DFT results

With PBEsol, we obtain for a neutral Sb vacancy (site 1 of 2) in Sc6AsP2Sb3 (C2/m) (36-atom cell, from the pure elements) a formation enthalpy of 2.37 eV.
Calculations on neutral interstitial Au in Sr2Au3Sn4Ge (P-4m2, tetragonal) (30-site supercell, all Δμ = 0 relative to the elemental phases) with HSE06 (remark: doubtful: it includes the strain energy of another functional's geometry) yield a formation enthalpy of 1.25 eV.
Calculations on a neutral Li interstitial defect in caesium hydride (CsH) (P-6m2, hexagonal) (36-site supercell, μ_Cs at the Cs-rich limit) with PBEsol (remark: doubtful) yield a formation enthalpy of 0.90 eV.
With PBEsol, we obtain for a neutral Ca vacancy (site 2 of 2) in LiCa2AgCl6 (R3) (30-atom cell, from the pure elements) a formation enthalpy of 7.84 eV.
Calculations on a neutral Y-on-Te antisite in CaYTeSe (R3m, rhombohedral) (28-site supercell, all Δμ = 0 relative to the elemental phases) with PBEsol yield a formation enthalpy of 5.96 eV.
Calculations on a neutral Al vacancy (site 1 of 4) in GaAlP2 (C2) (32-atom cell, from the pure elements) with LDA (remark: doubtful: it includes the strain energy of another functional's geometry) yield a formation enthalpy of 4.95 eV.
With HSE06, we obtain for a neutral missing Ge atom (site 6 of 8) in TaMo2RuGe8 (Pm, monoclinic) (24-site supercell, all Δμ = 0 relative to the elemental phases) (remark: doubtful: it includes the strain energy of another functional's geometry) a formation enthalpy of 1.97 eV.
Calculations on a neutral Pt-on-Ge antisite in Pt7Ge (Fm-3m, cubic) (32-site supercell, μ_Ge at the Ge-rich limit) with r2SCAN yield a formation enthalpy of 1.64 eV.
Calculations on neutral interstitial Sr in SrPt2Zn3 (P6/mmm, hexagonal) (36-site supercell, all Δμ = 0 relative to the elemental phases) with r²SCAN+D3(BJ) (remark: doubtful: it includes the strain energy of another functional's geometry) yield a formation enthalpy of 2.54 eV.
Calculations on a neutral missing Ga atom (site 2 of 8) in Ga8N3P3Sb2 (Pm, monoclinic) (32-site supercell, all Δμ = 0 relative to the elemental phases) with WC (remark: doubtful: it includes the strain energy of another functional's geometry) yield a formation enthalpy of 2.31 eV.
With HSE06, we obtain for neutral interstitial Au in Sr3Pd8Au (C2/m, monoclinic) (36-site supercell, all Δμ = 0 relative to the elemental phases) (remark: doubtful: it includes the strain energy of another functional's geometry) a formation enthalpy of 1.42 eV.
Calculations on a neutral missing La atom (next to 2 S, 1 Sb and 3 Se) in La4SbSe2S (Imma, orthorhombic) (32-site supercell, all Δμ = 0 relative to the elemental phases) with SevenNet-0 (machine-learned potential) yield a formation enthalpy of 2.16 eV.
With LDA, we obtain for a neutral missing Ag atom (14-fold site) in Mg4Ag3Ge (R-3m, rhombohedral) (32-site supercell, all Δμ = 0 relative to the elemental phases) (remark: doubtful: it includes the strain energy of another functional's geometry) a formation enthalpy of 0.74 eV.
With vdW-DF-C09, we obtain for neutral interstitial Bi in Sr4Bi2O (P21/m, monoclinic) (28-site supercell, all Δμ = 0 relative to the elemental phases) (remark: doubtful: it includes the strain energy of another functional's geometry) a formation enthalpy of 0.47 eV.
With SOGGA, we obtain for a neutral missing Fe atom in Sr3FeN3 (P63/m, hexagonal) (28-site supercell, all Δμ = 0 relative to the elemental phases) (remark: doubtful: it includes the strain energy of another functional's geometry) a formation enthalpy of 4.58 eV.
Calculations on a neutral Si vacancy (site 1 of 4) in Sn5Ge3Si4 (P3m1) (36-atom cell, from the pure elements) with vdW-DF2 (remark: doubtful: it includes the strain energy of another functional's geometry) yield a formation enthalpy of -1.25 eV.
With HSE06, we obtain for a neutral Al-on-Zr antisite (14-fold site) in Zr6FeAl2 (P-62m, hexagonal) (27-site supercell, all Δμ = 0 relative to the elemental phases) (remark: doubtful: it includes the strain energy of another functional's geometry) a formation enthalpy of -0.49 eV.
Calculations on neutral interstitial N in Sc3In2Al3N8 (P2/m, monoclinic) (32-site supercell, all Δμ = 0 relative to the elemental phases) with HSE06 (remark: doubtful: it includes the strain energy of another functional's geometry) yield a formation enthalpy of 3.95 eV.
With HSE06, we obtain for neutral interstitial As in PtPbAsO6 (P312, trigonal) (27-site supercell, all Δμ = 0 relative to the elemental phases) (remark: doubtful: it includes the strain energy of another functional's geometry) a formation enthalpy of -1.17 eV.
Calculations on a neutral B interstitial defect in TaNbW4Mo2 (P-4m2, tetragonal) (32-site supercell, all Δμ = 0 relative to the elemental phases) with HSE06 (remark: doubtful: it includes the strain energy of another functional's geometry) yield a formation enthalpy of 1.67 eV.
With PET-MAD-S 1.6 (machine-learned potential), we obtain for a neutral missing Zr atom (11-fold site) in Zr6VSb2 (P31m, trigonal) (27-site supercell, all Δμ = 0 relative to the elemental phases) a formation enthalpy of 2.76 eV.
Calculations on a neutral missing N atom (site 5 of 8) in Ga2AlB5N8 (Pm, monoclinic) (32-site supercell, all Δμ = 0 relative to the elemental phases) with r2SCAN yield a formation enthalpy of 6.51 eV.
With PBEsol, we obtain for a neutral missing Co atom in BaCoF6 (R-3m, rhombohedral) (32-site supercell, all Δμ = 0 relative to the elemental phases) a formation enthalpy of 11.16 eV.
With optB86b-vdW, we obtain for a neutral W vacancy (site 1 of 2) in W3Cr2N5 (P-6m2) (40-atom cell, from the pure elements) (remark: doubtful: it includes the strain energy of another functional's geometry) a formation enthalpy of -0.74 eV.